First-principles data

K2SnSb (No. 57) by DFT (r2SCAN) → square root of the Fermi-surface average of v_F² 6.39 10⁵ m/s
LiSb3O8 (No. 14), temperature: 300 by DFT (r2SCAN) → largest eigenvalue of κ_lat (r2SCAN, phonon BTE, T = 300 K) 9.85 W/(m K), lattice contribution to the thermal conductivity at 300 K (directional average, single isotope per element, r2SCAN + BTE) 8.11 W/(m K), four-phonon (4ph) share of scattering among the phonons responsible for heat transport at 300 K from the Peierls–Boltzmann equation in r2SCAN 3.1 %, thermal-conductivity-weighted median phonon mean free path at 300 K from r2SCAN BTE calculations 65.3 nm, κL along a at 300 K (BTE, r2SCAN) 7.44 W/(m K), r2SCAN lattice thermal conductivity κL in the b direction at 300 K from the phonon Boltzmann equation 9.85 W/(m K)
ZnInAsTe (R3m) by Slack's formula on r2SCAN's elastic constants → phonon thermal conductivity at T = 300 K (Slack model) 5.3 W/(m K)
ordered In1.5Al0.5O3 (No. 148) by full matrix elements in PBEsol, on HSE06's bands → electron mobility calculated with full electron–phonon matrix elements 390 cm2/V·s, mobility of holes computed using the full matrix elements 3 cm2/V·s
AlGeTe (No. 166) by hybrid DFT (HSE06) → computed bandgap 1.28 eV
Ag2BeSnS4 (No. 121) by PBEsol, with HSE06's band energies → weighted electron mobility μ(m*_DOS/me)^(3/2) 51 cm2/V·s, μe ∥ c in a uniaxial crystal 360 cm2/V·s
ZrNbC2 (No. 166), spin-orbit: if heavy by isotropic Eliashberg theory in r2SCAN → isotropic Eliashberg Tc (r2SCAN, SOC-corrected where applicable) 6.6 K
Sm (Fm-3m) by DFT (r2SCAN) → proportion of the positive part of the thermal expansion coefficient α at 300 K cancelled by phonons with Grüneisen parameter γ < 0, from the r2SCAN functional 8 %, orientationally averaged coefficient of linear thermal expansion αL at 300 K from fully quasiharmonic r²SCAN calculations 8.0 ppm/K; vs observed: Sm (Sm-type, R-3m): linear thermal expansion coefficient 12.7 10⁻⁶/K (polycrystal, 298 K)
(211)-oriented Li4BaPd2 surface (No. 136) by DFT (r2SCAN) → specific surface energy 0.61 J/m^2
Cu2SiTe3 (No. 9) by r2SCAN+rVV10 → cell volume per atom 25.6 A^3/atom
NbMn2Ni9 (No. 123) by DFT (r2SCAN) (remark: the magnetic order is undecided) → maximum local magnetic moment 3.56 Bohr magnetons, saturation magnetic polarisation Js 0.94 T, magnitude of the spin polarization at the Fermi level 38 %, energy by which FM order is favored over the best competing order 2 meV per magnetic atom
RbUO3 (Pm-3m) by r2SCAN+U → net magnetic moment μ 0.00 μ_B/atom